r²SCAN+rVV10 predicts that CF₄ adsorbed on an α-cristobalite SiO₂(101) slab carrying 4.9 Si-CH₃ per nm² (adsorbed without dissociation, 0.61/nm²) has a deformation energy of the surface of 0.02 eV, a deformation energy of the adsorbate of 0.00 eV, an interaction energy of the deformed adsorbate and surface of -0.22 eV, a nonlocal dispersion term of the adsorption energy of -0.17 eV, a zero-point energy change on adsorption of 0.01 eV and a highest harmonic wavenumber of the adsorbate of 1235 cm-1. r²SCAN+rVV10 gives Hf(NEtMe)4 adsorbed on bare Cu(111) (adsorbed without dissociation, 0.67/nm²) a deformation energy of the surface of 0.36 eV, a deformation energy of the adsorbate of 1.09 eV, an interaction energy of the deformed adsorbate and surface of -3.36 eV and a nonlocal dispersion term of the adsorption energy of -1.32 eV. r²SCAN+rVV10 gives AsH3 adsorbed on Si(100)-(2×1), with one H on each dimer atom (coverage 0.85 per nm², intact) a deformation energy of the surface of 0.00 eV, a deformation energy of the adsorbate of 0.00 eV, an interaction energy of the deformed adsorbate and surface of -0.18 eV, a nonlocal dispersion term of the adsorption energy of -0.14 eV, a zero-point energy change on adsorption of 0.03 eV and a highest harmonic wavenumber of the adsorbate of 2191 cm-1. r²SCAN+rVV10 predicts that Zr(NEtMe)4 adsorbed on β-Si3N4(0001) with 6.0 F and 6.0 NH per nm² (coverage 0.67 per nm², intact) has a deformation energy of the surface of 0.00 eV, a deformation energy of the adsorbate of 0.02 eV, an interaction energy of the deformed adsorbate and surface of -0.77 eV and a nonlocal dispersion term of the adsorption energy of -0.62 eV. r²SCAN+rVV10 predicts that Mo(NMe2)4 adsorbed on amorphous Al2O3 with 7.2 OH per nm² (adsorbed without dissociation, 0.90/nm²) (remark: one small patch, and a learned potential made the glass; the surface is metastable, as it has a lower form; at best metastable, as a reacted form is lower in r2SCAN+rVV10) has a deformation energy of the surface of 0.99 eV, a deformation energy of the adsorbate of 1.30 eV, an interaction energy of the deformed adsorbate and surface of -3.73 eV and a nonlocal dispersion term of the adsorption energy of -0.86 eV. r²SCAN+rVV10 gives BuOH adsorbed on bare θ-TaN(0001), ending in Ta (adsorbed without dissociation, 1.12/nm²) (remark: the surface is metastable, as it has a lower form; at best metastable, as a reacted form is lower in r2SCAN+rVV10) a deformation energy of the surface of 0.11 eV, a deformation energy of the adsorbate of 0.06 eV, an interaction energy of the deformed adsorbate and surface of -1.57 eV and a nonlocal dispersion term of the adsorption energy of -0.44 eV. r²SCAN+rVV10 predicts that acetone adsorbed on Si0.5Ge0.5(100)-(2×1), with one H on each dimer atom (adsorbed without dissociation, 0.82/nm²) (remark: one random arrangement of the alloy; at best metastable, as a reacted form is lower in r2SCAN+rVV10) has a deformation energy of the surface of 0.01 eV, a deformation energy of the adsorbate of 0.01 eV, an interaction energy of the deformed adsorbate and surface of -0.39 eV and a nonlocal dispersion term of the adsorption energy of -0.23 eV. r²SCAN+rVV10 predicts that phenol adsorbed on Ir(111), with a quarter layer of O in fcc hollows (2×2) (adsorbed without dissociation, 0.98/nm²) (remark: a bond of the surface opens) has a deformation energy of the surface of 2.44 eV, a deformation energy of the adsorbate of 4.04 eV, an interaction energy of the deformed adsorbate and surface of -8.51 eV and a nonlocal dispersion term of the adsorption energy of -0.82 eV. r²SCAN+rVV10 predicts that iPrOH adsorbed on Ge(100)-(2×1), with one H on each dimer atom (adsorbed without dissociation, 0.78/nm²) has a deformation energy of the surface of 0.01 eV, a deformation energy of the adsorbate of 0.01 eV, an interaction energy of the deformed adsorbate and surface of -0.39 eV and a nonlocal dispersion term of the adsorption energy of -0.24 eV. r²SCAN+rVV10 predicts that MoF6 adsorbed on hydroxylated anatase TiO2(001), with 4.7 terminal OH per nm² (coverage 0.78 per nm², intact) (remark: the real surface's reconstruction is left out; at best metastable, as a reacted form is lower in r2SCAN+rVV10) has a deformation energy of the surface of 2.07 eV, a deformation energy of the adsorbate of 2.79 eV, an interaction energy of the deformed adsorbate and surface of -6.18 eV and a nonlocal dispersion term of the adsorption energy of -0.47 eV. r²SCAN+rVV10 predicts that Hf(OiPr)4 adsorbed on Ru(0001), with a quarter layer of O in hcp hollows (2×2) (coverage 0.57 per nm², intact) has a deformation energy of the surface of 0.40 eV, a deformation energy of the adsorbate of 1.94 eV, an interaction energy of the deformed adsorbate and surface of -5.66 eV and a nonlocal dispersion term of the adsorption energy of -1.58 eV. r²SCAN+rVV10 gives SiCl₄ on clean monoclinic ZrO₂(1̄11) (adsorbed without dissociation, 0.75/nm²) (remark: at best metastable, as a reacted form is lower in r2SCAN+rVV10) a deformation energy of the surface of 0.99 eV, a deformation energy of the adsorbate of 2.32 eV, an interaction energy of the deformed adsorbate and surface of -5.04 eV, a nonlocal dispersion term of the adsorption energy of -0.51 eV, a zero-point energy change on adsorption of 0.02 eV and a highest harmonic wavenumber of the adsorbate of 822 cm-1.